Q: What does rev-vdW-DF2 give for HCl adsorbate on the Si-terminated (011) surface of PtSi (axis setting b < a < c) precovered with 6.3 Cl atoms per nm² (1.58 nm² cell)?
A: The d(Cl–H) in the adsorbate is 1.30 Å.

Q: What does rev-vdW-DF2 give for HCl adsorbed on the O-precovered (14.5 nm⁻²), Si-terminated (112) surface of tetragonal WSi2 (1.24 nm² cell) (remark: the surface itself rearranges; an adsorbed state may be short-lived; only a state on top of the layer, and a chemisorbed one may have been missed; the layer has a lower arrangement that the search missed; may include a further rebuilding of the surface)?
A: The d(Cl–H) in the adsorbate is 1.30 Å.

Task: estimate the rev-vdW-DF2 result for HCl adsorbed on Si-terminated IrSi(011) (axes b < a < c) precovered with 8.9 Cl per nm² (1.57 nm² cell).
Answer: d(Cl–H) in the adsorbate 1.30 Å